Simulation summary

formula & space group & system & functional & mean relative phonon linewidth at 300 K (BTE, r2SCAN+U, one element's mass changed) [%] & κ$_C$/(κ$_P$ + κ$_C$) at T = 300 K (phonon BTE, r2SCAN+U, mass substitution on one element) [%] & relative contribution of four-phonon processes to the scattering of heat-carrying modes at 300 K, from the r²SCAN+U Boltzmann transport equation with the atomic mass of one element modified [%] & phonon mean free path at 50% cumulative lattice thermal conductivity at 300 K (BTE, r2SCAN+U, one element's mass changed) [nm] \\
\hline
VO (vanadium monoxide) & Pmmn & temperature: 300, mass of: V, mass: 24.3 & Boltzmann equation in r2SCAN+U, with V's mass set to 24.3 & 0.34 & 0.16 & 10.5 & 49.4 \\